Computed values

| crystal | case | theory | remark | stable charge across the gap of amorphous InGaZnO4 [e] |
|---|---|---|---|---|
| oxygen vacancy near the a-SiO2/a-InGaZnO4 interface (model 2) | within non-crystalline InGaZnO4, 2.3 Å from interface no. 1 | HISS | one site in one model; shallow levels aren't counted; the defect moves or rebonds away from this site; a lower structure may be missing | 2 |
| O vacancy with 2 added F atoms near the amorphous Al2O3/amorphous InGaZnO4 interface | within non-crystalline Al2O3, 1.4 Å from interface no. 2 | HSE06 hybrid DFT | one site in one model; shallow levels aren't counted | 0.00 |
| interstitial hydrogen near the interface between amorphous HfO2 and the underlying amorphous InGaZnO4 | host a-HfO2, depth from interface 1: 1.7 Å, bonded neighbors: 1 O at q = +1, 1 O at q = -1 | HISS | one site in one model; shallow levels aren't counted | 1 |